{"formula": "Cl6 O1 S1 Ti1", "sg": "P-1", "case": "at 2 GPa", "xc": "r²SCAN+rVV10", "computed smallest direct gap [eV]": 2.616}
{"formula": "Re1 Ta4", "sg": "I4/m", "xc": "PET-OMat-S (machine-learned potential)", "elastic constant C44 [GPa]": 77.41, "Poisson's ratio (Hill average)": 0.347, "longitudinal speed of sound in a polycrystal [km/s]": 4.254, "transverse speed of sound in a polycrystal [km/s]": 2.061, "elastic Debye temperature [K]": 265.5}
{"formula": "ordered MgSi0.25Ge0.75P0.5As1.5", "sg": "P1", "case": "+1.5% uniaxial strain along [001]", "xc": "GLLB-SC", "computed smallest direct gap [eV]": 2.132}
{"formula": "Al2STe2", "sg": "Imm2", "xc": "r²SCAN", "volume [Å³/atom]": 29.6}
{"formula": "N1 V2 Zr1", "sg": "Cmmm", "xc": "WC", "density of states within about 0.2 eV of the Fermi level [states/eV per atom]": 1.090, "mean Fermi velocity [10⁵ m/s]": 2.041}
{"formula": "Cd2 Fe3 Ga1", "sg": "P4/mmm", "case": "on the lattice of Fe3GaAl2", "xc": "GGA-PBEsol", "remark": "doubtful", "density of states within about 0.2 eV of the Fermi level [states/eV per atom]": 0.926, "spin polarisation near the Fermi level [%]": -65.42, "magnetocrystalline anisotropy (positive for an easy axis) [meV/atom]": 0.063, "magnetocrystalline anisotropy per volume (positive for an easy axis) [MJ/m³]": 0.868}
{"formula": "Al1 Y1 Zn2", "sg": "P63/mmc", "xc": "PET-MAD-S 1.6 (machine-learned potential)", "lowest optical phonon at the zone centre (negative if imaginary) [cm⁻¹]": 95.43}
{"formula": "ordered Sn0.625Ge0.375O", "sg": "P4mm", "xc": "HSE06@PBE", "computed band gap [eV]": 1.01}
{"formula": "CuPt-ordered GaP0.5As0.5", "case": "at 2 GPa", "xc": "r²SCAN", "remark": "without LO-TO splitting", "highest zone-center phonon [cm-1]": 368}
{"formula": "Ge1 Nb7", "sg": "I4/mmm", "case": "-3% uniaxial strain along [110]", "xc": "r²SCAN", "computed band gap [eV]": 0.00}
{"formula": "ordered AlP0.625As0.375", "sg": "Pm", "xc": "HISS", "computed smallest direct gap [eV]": 2.428}
{"formula": "C9H7As3", "sg": "P-1", "xc": "r²SCAN+D3(BJ)", "longest distance from H to its first shell of neighbours [Å]": 1.089}